Simulation summary

Q: What does v2-sregTM give for PdGaV6 (space group Pm-3)?
A: The density of states within about 0.4 eV of the Fermi energy is 1.339 states/eV per atom.

Task: estimate the PBEsol result for a V_Pd[0] center (next to 3 Hf, 3 In, 4 Pd and 1 Zr) in In2Pd4ZrHf (space group P-6m2) (cell size N_atoms = 32).
Answer: density of states within about 0.4 eV of the Fermi energy 0.535 states/eV per atom

Q: What does r2SCAN give for Hf substituting for Ta in Zr2TaRh (space group P4/mmm) (1 in 8)?
A: The density of states within about 0.4 eV of the Fermi energy is 0.838 states/eV per atom.

Q: What does MS-PBEl give for a V_Se[0] center (site 2 of 2) in ordered ScSe0.8S0.2 (space group Immm) (cell size N_atoms = 30)?
A: The density of states within about 0.4 eV of the Fermi energy is 0.592 states/eV per atom.

Q: What does r²SCAN+D3(BJ) give for a S_Cu[0] center in copper disulfide (space group R-3m) (cell size N_atoms = 24)?
A: The density of states within about 0.4 eV of the Fermi energy is 0.346 states/eV per atom.

Task: estimate the HISS result for a Te_Se center in MoTaS3Se (space group R3m) (on 1 of 4 sublattice sites).
Answer: density of states within about 0.4 eV of the Fermi energy 0.306 states/eV per atom

Task: estimate the mBEEF result for CaPtP (space group P213) (remark: doubtful: the average over energy may be far from the value at the Fermi level itself, and can even change the other way).
Answer: density of states within about 0.4 eV of the Fermi energy 0.310 states/eV per atom

Task: estimate the PBEsol result for InAl7Cu2Ag4 (space group Pm) (close dopant pair).
Answer: density of states within about 0.4 eV of the Fermi energy 0.344 states/eV per atom and pairwise interaction energy ΔE_int (positive = repulsive) -0.054 eV